Task: estimate the HSE06 result for Ni5Sn in No. 12.
Answer: lowest optical phonon at the zone centre (negative if imaginary) 115.4 cm⁻¹

Q: What does PBEsol give for Ba2LaNbO6 in No. 12 (-1% axial strain in the [100] direction)?
A: The lowest optical phonon at the zone centre (negative if imaginary) is 65.19 cm⁻¹.

Q: What does r2SCAN give for ordered In0.8Al0.2Sb0.6P0.4 in No. 8 (biaxially strained by +1% in the (001) plane)?
A: The lowest optical phonon at the zone centre (negative if imaginary) is 41.69 cm⁻¹.

Task: estimate the r2SCAN result for ZnIn2SnN4 in I-4 (+2.25% shear strain between [100] and [001]).
Answer: lowest optical phonon at the zone centre (negative if imaginary) 128.2 cm⁻¹

Task: estimate the PBEsol result for NaRuF6 in R-3 (remark: doubtful: two programs disagree under PBEsol).
Answer: lowest optical phonon at the zone centre (negative if imaginary) 41.53 cm⁻¹

Q: What does PBEsol give for TiRh2Al in No. 139?
A: The lowest optical phonon at the zone centre (negative if imaginary) is 146.8 cm⁻¹, the resistivity from phonons at 300 K (in the basal plane) is 86.65 μΩ cm, the resistivity from phonons at 300 K (along c) is 11.99 μΩ cm, the electron-phonon coupling constant λ is 0.409 and the electrons' mean free path at 300 K is 9.355 nm.

Task: estimate the r2SCAN result for B5N3PAs in Imm2 (at 2 GPa).
Answer: lowest optical phonon at the zone centre (negative if imaginary) 181.3 cm⁻¹, mean lattice thermal conductivity at 300 K 81.73 W/(m K) and mean lattice thermal conductivity at 300 K with a single isotope of each element 85.93 W/(m K)

Task: estimate the PBEsol result for AuS2 in No. 205.
Answer: lowest optical phonon at the zone centre (negative if imaginary) 36.78 cm⁻¹